Computed values

ordered InSe₀.₅S₀.₅, two-dimensional crystal, parallel-stacked bilayer, S on top of Se by PBEsol+D3(BJ) (remark: doubtful) → electron affinity (EA) 4.27 eV
molybdenum ditelluride (MoTe₂), two-dimensional crystal, 2L, parallel orientation, Te eclipsing Te by r2SCAN+rVV10 → electron affinity (EA) 3.91 eV
MoSeTe, two-dimensional crystal, two monolayers stacked with a 180° twist, tellurium above molybdenum by vdW-DF (remark: doubtful) → electron affinity (EA) 5.40 eV
tin disulfide (SnS₂), two-dimensional crystal, 2L, θ = 180°, S atop S by PBE+D3(BJ) → electron affinity (EA) 5.27 eV
molybdenum diselenide (MoSe₂), two-dimensional crystal, two monolayers stacked with a 180° twist, selenium over hollow sites by HSE06@PBE → electron affinity (EA) 3.56 eV
Bi₂MnTe₄, two-dimensional crystal, 2L, θ = 180°, Te atop Te by PBE+rVV10L+U → electron affinity (EA) 4.04 eV
indium monosulfide (InS), two-dimensional crystal by hybrid DFT (HSE06) → electron affinity (EA) 4.16 eV
indium monotelluride (InTe), two-dimensional crystal, two monolayers stacked with a 180° twist, tellurium over hollow sites by PBE+D3(BJ) → electron affinity (EA) 4.07 eV
BiSbTe3, sheet by HSE06@PBE (remark: doubtful) → electron affinity (EA) 4.06 eV
Sb₂SSeTe, two-dimensional crystal by r2SCAN+D3(BJ) (remark: doubtful) → electron affinity (EA) 4.82 eV
tungsten disulfide (WS₂), two-dimensional crystal, two stacked monolayers, same orientation, sulfur over hollow sites by hybrid DFT (HSE06) → electron affinity (EA) 3.98 eV
ScSbTe₃, two-dimensional crystal, two monolayers stacked with a 180° twist, tellurium above antimony by hybrid DFT (HSE06) (remark: doubtful: the step to a band edge, which was taken from another method's bands, may not hold here) → electron affinity (EA) 3.33 eV
cadmium chloride (CdCl₂), two-dimensional crystal, 2L, parallel orientation, Cl eclipsing Cl by r2SCAN+D3(BJ) → electron affinity (EA) 3.84 eV
TlLuPI, two-dimensional crystal, parallel-stacked bilayer, Tl on top of Lu by hybrid DFT (HSE06) (remark: doubtful: the run may have ended in a false, metastable or unconverged electronic or spin state) → electron affinity (EA) 3.91 eV
WSeTe, two-dimensional crystal, two monolayers stacked with a 180° twist, tellurium above tungsten by HSE06@PBE (remark: doubtful) → electron affinity (EA) 4.15 eV
ordered In₀.₅Ga₀.₅Te, two-dimensional crystal, two stacked monolayers, same orientation, tellurium over hollow sites by PBE+D3(BJ) (remark: doubtful) → electron affinity (EA) 3.97 eV
WSSe, two-dimensional crystal, two monolayers stacked with a 180° twist, sulfur above tungsten by PBE+D3(BJ) (remark: doubtful) → electron affinity (EA) 3.29 eV
gallium selenide (GaSe), two-dimensional crystal by vdW-DF-cx → electron affinity (EA) 3.71 eV
Ge₂SbBiSe₅, two-dimensional crystal by DFT (LDA) (remark: doubtful) → electron affinity (EA) 5.02 eV
zirconium disulfide (ZrS₂), two-dimensional crystal, 2L, θ = 180°, S atop S by r2SCAN+rVV10 → electron affinity (EA) 5.46 eV
WSTe, two-dimensional crystal, parallel-stacked bilayer, S on top of Te by hybrid DFT (HSE06) (remark: doubtful) → electron affinity (EA) 2.90 eV
ordered GaTe₀.₅Se₀.₅, two-dimensional crystal, two monolayers stacked with a 180° twist, tellurium above gallium by hybrid DFT (HSE06) (remark: doubtful) → electron affinity (EA) 4.21 eV
ordered In₀.₅Ga₀.₅S, two-dimensional crystal, two stacked monolayers, same orientation, sulfur over hollow sites by rVV10 (remark: doubtful) → electron affinity (EA) 5.05 eV
lead iodide (PbI₂), two-dimensional crystal, parallel-stacked bilayer with I directly above non-interfacial I by PBE+D3(BJ) → electron affinity (EA) 3.81 eV
molybdenum disulfide (MoS₂), two-dimensional crystal, 2L, θ = 180°, S atop S by DFT (LDA) → electron affinity (EA) 4.36 eV
ordered In₀.₅Ga₀.₅Se, two-dimensional crystal, two monolayers stacked with a 180° twist, selenium above indium by PBE+D3(BJ) (remark: doubtful) → electron affinity (EA) 4.67 eV
PtO2, sheet, two layers, parallel, O over a deeper O by vdW-DF-C09 → electron affinity (EA) 5.62 eV
BiSbSeTe₂, two-dimensional crystal, 2L, θ = 180°, Te atop Te by PBE+D3(BJ) (remark: doubtful) → electron affinity (EA) 4.96 eV
ZrAsBr, sheet, two layers, turned 180°, As over Br by HSE06@PBE (remark: doubtful) → electron affinity (EA) 3.19 eV
Al2SeS, sheet, two layers, turned 180°, Se over S by r2SCAN+D3(BJ) → electron affinity (EA) 3.95 eV
gallium telluride (GaTe), two-dimensional crystal, parallel-stacked bilayer, Te on top of Ga by PBE+D3 → electron affinity (EA) 3.99 eV
MoSTe, two-dimensional crystal, parallel-stacked bilayer, Te on top of S by hybrid DFT (HSE06) (remark: doubtful) → electron affinity (EA) 5.91 eV